Computed values

| Compound | Symmetry | Case | Method | Remark | Result | lab value |
|---|---|---|---|---|---|---|
| CsPbBrCl2 perovskite | P4/mmm | -1% (100) biaxial strain | GLLB-SC | - | orientationally averaged effective hole mass (harmonic average) 0.210 m_e | - |
| ZrGeO4 | P-4m2 | - | PBEsol+U | doubtful | orientationally averaged effective hole mass (harmonic average) 1.546 m_e | - |
| trigonal ordered InTe0.5Se0.25S0.25 | P3m1 | - | r2SCAN+D3(BJ) | doubtful: the gap is so narrow that the bands may be inverted | orientationally averaged effective hole mass (harmonic average) 0.111 m_e | - |
| trigonal I6 Pb2 Sn1 | P3m1 | +3% (0001) biaxial strain | rev-vdW-DF2 | doubtful | orientationally averaged effective hole mass (harmonic average) 1.780 m_e | - |
| rhombohedral Ga1 O6 Sc3 | R3 | - | GGA-PBE | doubtful | orientationally averaged effective hole mass (harmonic average) 1.287 m_e | - |
| tetragonal Br1 Cl1 F2 Pb2 | P4mm | uniaxial strain ∥ [100]: +1.5% | GGA-PBE | - | orientationally averaged effective hole mass (harmonic average) 1.302 m_e; strain energy 0.654 meV per atom; uniaxial stress σ (positive in tension) 0.637 GPa | - |
| rhombohedral Bi1 Co2 Sb1 Zr2 | R3m | - | GGA-PBE | doubtful | orientationally averaged effective hole mass (harmonic average) 0.912 m_e | - |
| tetragonal Br5 Cs3 Zn1 | I4/mcm | -4.5% (001) biaxial strain | DFT-LDA | doubtful | orientationally averaged effective hole mass (harmonic average) 2.250 m_e | - |
| tetragonal ordered Cd0.8Hg0.2S | I-4 | - | GGA-PBEsol | - | orientationally averaged effective hole mass (harmonic average) 0.213 m_e; arithmetic mean of the Voigt and Reuss shear moduli 17.31 GPa; polycrystalline Young's modulus (Hill) 47.46 GPa; single-crystal elastic constant C11 79.72 GPa; single-crystal elastic constant C12 48.96 GPa | - |
| hexagonal C1 Si1 | P-6m2 | uniaxial strain ∥ [1-100]: +1% | rev-vdW-DF2 | doubtful | orientationally averaged effective hole mass (harmonic average) 0.727 m_e | unstrained C1 Si1 (phase not stated): hole mass 1 m_e (mean value) |
| ScAsO4 | I-4 | - | GGA-PBE | doubtful | orientationally averaged effective hole mass (harmonic average) 3.402 m_e; ν_VRH 0.247; longitudinal wave velocity of the polycrystalline aggregate 3.303 km/s | - |
| lithium niobate-type ZnGeO3 | - | +2% biaxial strain parallel to (10-10), zero out-of-plane strain | GGA-PBE | - | orientationally averaged effective hole mass (harmonic average) 2.454 m_e; strain energy 9.685 meV per atom; average in-plane stress (tensile positive) 7.728 GPa | - |
| ordered Mo0.25W0.75S2 | - | two-dimensional (2D) nanosheet | LAK | - | orientationally averaged effective hole mass (harmonic average) 2.279 m_e | - |
| tetragonal Ba2 O6 Sn1 Ti1 | P4/mmm | - | GGA-PBE | doubtful | orientationally averaged effective hole mass (harmonic average) 1.087 m_e | - |
| Pb5STe4 | I4/mmm | +1% biaxial strain in the (001) plane | r²SCAN | - | orientationally averaged effective hole mass (harmonic average) 0.124 m_e | - |
| BiSeI | Pnma | +0.8% uniaxial strain along [010] | PBE+D3(BJ) | doubtful | orientationally averaged effective hole mass (harmonic average) 0.735 m_e | - |